## bare W(110) surface, reaction HfCl4 → HfCl3* + Cl* at a full inhibitor layer of pyridine (bound by pyridine → C5H4N* + ½ H2; 4.7 per nm²), less one molecule per cell,, in-plane cell area 1.48 nm², pressure of the gas 10 Pa
transition-state theory on rev-vdW-DF2//r2SCAN+rVV10 results
remark: not checked against measurements; a higher saddle may lie on the way; the inhibitors move aside, over an unknown barrier; the product can fall back, so it assumes a further step that takes 1 s; with estimated vibrations
log10 of the net rate per site in s⁻¹, ignoring competing reactions (150 °C): -16.9
log10 of the net rate per site in s⁻¹, ignoring competing reactions (250 °C): -13.6
log10 of the net rate per site in s⁻¹, ignoring competing reactions (350 °C): -11.3

## a-WO3 with 4.1 OH/nm² (W native oxide model), reaction MoCl5 → MoCl4* + Cl* at a full inhibitor layer of butylphosphonic acid (bound by BuPO3H2 + OH* → PC4H10O3* + H2O; 1.4 per nm²), less one molecule per cell,, in-plane cell area 1.46 nm², pressure of the gas 10 Pa
transition-state theory on HSE06-D3(BJ)//r2SCAN+rVV10 results
remark: not checked against measurements; an unconfirmed saddle; one patch of a glass that a learned potential made; the product can fall back, so it assumes a further step that takes 1 s; with estimated vibrations
log10 of the net rate per site in s⁻¹, ignoring competing reactions (250 °C): -4.2
log10 of the net rate per site in s⁻¹, ignoring competing reactions (400 °C): -6.2
log10 of the net rate per site in s⁻¹, ignoring competing reactions (550 °C): -7.5

## bare Mo(110), reaction MoO2Cl2 → MoO2Cl* + Cl* at a full inhibitor layer of ethanethiol (bound by EtSH → C2H5S* + ½ H2; 5.9 per nm²), less one molecule per cell,, 1.54 nm² cell, gas at 10 Pa
transition-state theory on r2SCAN+rVV10 results
remark: not checked against measurements; from a constrained structure, not a true saddle; the adsorbed precursor is ionized, so this holds only at about one per cell; the rate leaves out the wait in a deeper state, so may be far too fast; the top may be a constrained point on the way into the layer; with estimated vibrations
log10 of the net rate per site in s⁻¹, ignoring competing reactions (250 °C): 4.2
log10 of the net rate per site in s⁻¹, ignoring competing reactions (400 °C): 4.2
log10 of the net rate per site in s⁻¹, ignoring competing reactions (550 °C): 4.1

## bare TiN(100), reaction [C4H10O3P]* + Ru(dmbd)(CO)3 → [C4H10O3P]Ru(dmbd)(CO)2* + CO (Ru(dmbd)(CO)3 = tricarbonyl(2,3-dimethylbutadiene)ruthenium) at a full inhibitor layer of butylphosphonic acid (bound by BuPO3H2 → PC4H10O3* + ½ H2; 5.6 per nm²), 1.78 nm² cell, gas at 10 Pa
transition-state theory on r2SCAN+rVV10 results
remark: not checked against measurements; from a constrained structure, not a true saddle; the final products' energy is unknown; with estimated vibrations
log10 of the net rate per site in s⁻¹, ignoring competing reactions (150 °C): -85.7
log10 of the net rate per site in s⁻¹, ignoring competing reactions (250 °C): -70.0
log10 of the net rate per site in s⁻¹, ignoring competing reactions (350 °C): -59.3

## amorphous HfO2 with 6.7 OH/nm², reaction O-H* + Ti(NMe2)4 → O-Ti(NMe2)3* + HNMe2 (Ti(NMe2)4 = tetrakis(dimethylamido)titanium), in-plane cell area 1.19 nm², pressure of the gas 10 Pa
transition-state theory on HSE06-D3(BJ)//r2SCAN+rVV10 results
remark: r2SCAN+rVV10 missed its lab check on sticking probabilities; includes a rearrangement of the surface; one patch of a glass that a learned potential made; other bonds change too
log10 of the net rate per site in s⁻¹, ignoring competing reactions (150 °C): 4.2
log10 of the net rate per site in s⁻¹, ignoring competing reactions (250 °C): 4.2
log10 of the net rate per site in s⁻¹, ignoring competing reactions (350 °C): 4.1
log10 of the net rate per site in s⁻¹, ignoring competing reactions (450 °C): 4.0

## methylated amorphous SiO2 with 2.8 × 10¹⁴ Si-CH3/cm² and 1.4 × 10¹⁴ OH/cm² (SiOCH model), reaction [C3H8Si]H* + RuO4 → [C3H8Si]ORuO2(OH)* at a full inhibitor layer of (dimethylamino)trimethylsilane (bound by SiMe3(NMe2) + H* → SiC3H9* + C2H7N; 0.7 per nm²), in-plane cell area 1.45 nm², pressure of the gas 10 Pa
transition-state theory on ωB97M-V//r2SCAN+rVV10 results
remark: not checked against measurements; an unconfirmed saddle; its electronic state is in doubt; one patch of a glass that a learned potential made; the product can fall back, so it assumes a further step that takes 1 s; the slab may have a lower form; with estimated vibrations
log10 of the net rate per site in s⁻¹, ignoring competing reactions (150 °C): -8.4
log10 of the net rate per site in s⁻¹, ignoring competing reactions (250 °C): -6.8
log10 of the net rate per site in s⁻¹, ignoring competing reactions (350 °C): -5.6

## bare Ru(0001) surface, reaction SiMe3(NHSiMe3) → SiMe3* + NHSiMe3* (SiMe3(NHSiMe3) = hexamethyldisilazane), in-plane cell area 1.01 nm², pressure of the gas 10 Pa
transition-state theory on rev-vdW-DF2//r2SCAN+rVV10 results
remark: this method missed its lab check on sticking probabilities; crowded by its periodic images; from a constrained structure, not a true saddle; the product can fall back, so it assumes a further step that takes 1 s; with estimated vibrations
log10 of the net rate per site in s⁻¹, ignoring competing reactions (150 °C): 2.8
log10 of the net rate per site in s⁻¹, ignoring competing reactions (250 °C): 0.9
log10 of the net rate per site in s⁻¹, ignoring competing reactions (350 °C): -1.6
log10 of the net rate per site in s⁻¹, ignoring competing reactions (450 °C): -3.4

## clean amorphous Al2O3, reaction O-[C4H12NSi]* + MoO2Cl2 → O-MoOCl2(O[C4H12NSi])* at a full inhibitor layer of (dimethylamino)trimethylsilane (bound by SiMe3(NMe2) → SiC4H12N* + CH3*; 0.9 per nm²), in-plane cell area 1.11 nm², pressure of the gas 10 Pa
transition-state theory on rev-vdW-DF2//r2SCAN+rVV10 results
remark: not checked against measurements; an unconfirmed saddle; one patch of a glass that a learned potential made; the product can fall back, so it assumes a further step that takes 1 s; with estimated vibrations
log10 of the net rate per site in s⁻¹, ignoring competing reactions (250 °C): -13.7
log10 of the net rate per site in s⁻¹, ignoring competing reactions (400 °C): -11.1
log10 of the net rate per site in s⁻¹, ignoring competing reactions (550 °C): -11.2

## amorphous Ta2O5 with 4.7 OH/nm², reaction O-H* + MoO2Cl2 → O-MoO2Cl* + HCl at a full inhibitor layer of (dimethylamino)trimethylsilane (bound by SiMe3(NMe2) + H* → SiC3H9* + C2H7N; 3.9 per nm²), less one molecule per cell,, in-plane cell area 1.27 nm², pressure of the gas 10 Pa
transition-state theory on HSE06-D3(BJ)//r2SCAN+rVV10 results
remark: not checked against measurements; one patch of a glass that a learned potential made; the slab has a lower form; with estimated vibrations
log10 of the net rate per site in s⁻¹, ignoring competing reactions (250 °C): 1.0
log10 of the net rate per site in s⁻¹, ignoring competing reactions (400 °C): 0.7
log10 of the net rate per site in s⁻¹, ignoring competing reactions (550 °C): 0.5

## a-Si3N4 with 4.3 NH2/nm² and 4.3 NH/nm², reaction BuCCH → C6H10* (in which the surface's Si-N bond parts; BuCCH = 1-hexyne), in-plane cell area 1.16 nm², pressure of the gas 10 Pa
transition-state theory on ωB97M-V//r2SCAN+rVV10 results
remark: r2SCAN+rVV10 missed its lab check on sticking probabilities; its edge-sharing tetrahedra may be unusually reactive; one patch of a glass that a learned potential made; the slab has a lower form; with estimated vibrations
log10 of the net rate per site in s⁻¹, ignoring competing reactions (150 °C): -21.0
log10 of the net rate per site in s⁻¹, ignoring competing reactions (250 °C): -17.1
log10 of the net rate per site in s⁻¹, ignoring competing reactions (350 °C): -14.5
log10 of the net rate per site in s⁻¹, ignoring competing reactions (450 °C): -12.6

## bare Co(0001), reaction SiMe3(NMe2) → C5H14NSi* + H* (by C-H scission; SiMe3(NMe2) = (dimethylamino)trimethylsilane), 0.84 nm² cell, gas at 10 Pa
transition-state theory on optB88-vdW//r2SCAN+rVV10 results
remark: r2SCAN+rVV10 missed its lab check on sticking probabilities; assumes that the H is carried off
log10 of the net rate per site in s⁻¹, ignoring competing reactions (150 °C): 4.2
log10 of the net rate per site in s⁻¹, ignoring competing reactions (250 °C): 3.6
log10 of the net rate per site in s⁻¹, ignoring competing reactions (350 °C): 3.0
log10 of the net rate per site in s⁻¹, ignoring competing reactions (450 °C): 2.6

## bare Cu(111) surface, reaction OctPO3H2 → C8H18O3P* + H* (by O-H scission; OctPO3H2 = octylphosphonic acid), in-plane cell area 1.48 nm², pressure of the gas 10 Pa
transition-state theory on optB88-vdW//r2SCAN+rVV10 results
remark: r2SCAN+rVV10 missed its lab check on sticking probabilities; assumes that the H is carried off; crowded by its periodic images
log10 of the net rate per site in s⁻¹, ignoring competing reactions (150 °C): 4.3
log10 of the net rate per site in s⁻¹, ignoring competing reactions (250 °C): 4.2
log10 of the net rate per site in s⁻¹, ignoring competing reactions (350 °C): 4.2
log10 of the net rate per site in s⁻¹, ignoring competing reactions (450 °C): 4.1